Calculated properties

At the DFT-r2SCAN level, rhombohedral MgGeO3 (R-3) (lattice fixed to that of MgSiO3) shows a hole mass (harmonic mean over directions) of 1.462 m_e.
Experiment gives unstrained CsBr (Pm-3m) a band gap of 7.3 eV. According to GW (G₀W₀@LDA), B1 CsBr (biaxial ε∥ = -3%, (001) plane) has a calculated band gap of 6.61 eV.
According to DFT-PBE, CsCl-type CaHg (Pm-3m) has a density of states within about 0.2 eV of the Fermi level of 0.596 states/eV per atom and a mean Fermi velocity of 7.554 10⁵ m/s.
At the DFT-PBE level, monoclinic Ag2Cu3AuSn2 (Pm) shows a density of states within about 0.2 eV of the Fermi level of 0.264 states/eV per atom.